Computed values

compound	symmetry	system	functional	result
Nb6Bi	Cmcm	no spin	DFT-r2SCAN	crystal density 8.99 g/cc; cohesive energy per atom 5.84 eV/atom; DOS at E_F 1.125 per eV per atom
Li3 O8 Ti4	Cm, #8	-	DFT-r2SCAN	crystal density 4.10 g/cc; formation energy with respect to competing phases 9 meV/atom; cohesive energy per atom 6.05 eV/atom; DOS at E_F 0.16 per eV per atom
Al4 Fe1 N5	I-4, #82	-	DFT-r2SCAN	crystal density 3.64 g/cc; formation energy with respect to competing phases 77 meV/atom; cohesive energy per atom 5.56 eV/atom
Mo2 O6 Th1	Pnma, #62	-	r2SCAN+U	crystal density 7.44 g/cc; formation energy with respect to competing phases 84 meV/atom
B3 Ca1 In1 O7	Cmm2, #35	-	DFT-r2SCAN	crystal density 4.60 g/cc; cohesive energy per atom 6.20 eV/atom
As1 Te2	P2₁/c, #14	-	r2SCAN+rVV10	crystal density 5.85 g/cc; formation energy with respect to competing phases 28 meV/atom; cohesive energy per atom 2.67 eV/atom
Ga4SnSb2Se	I-42m	-	r2SCAN+rVV10	crystal density 5.44 g/cc; formation energy with respect to competing phases 47 meV/atom; cohesive energy per atom 3.21 eV/atom
Bi1 Cl6 In1 Rb1	F-43m, #216	-	DFT-r2SCAN	crystal density 3.34 g/cc; formation energy with respect to competing phases 123 meV/atom; cohesive energy per atom 2.83 eV/atom; DOS at E_F 0.23 per eV per atom